DFT results

ThN2H2 (P-3m1) was studied in r2SCAN+rVV10, where its E_f equals -1.02 eV/atom.